BaSrAs2 (space group P-6m2) by HSE06 hybrid DFT (remark: doubtful: it includes the strain energy of another functional's geometry) -> ΔHf -1.22 eV per atom
trigonal ordered In0.25Ga0.75Se0.875S0.125 (space group P3m1) by r2SCAN+D3(BJ) -> ΔHf -0.67 eV per atom
rhombohedral potassium calcium triiodide (space group R-3) by HSE06 hybrid DFT -> ΔHf -1.81 eV per atom
Li3TaSe2Te2 (space group Cmm2) by LAK (remark: doubtful: it includes the strain energy of another functional's geometry) -> ΔHf -0.97 eV per atom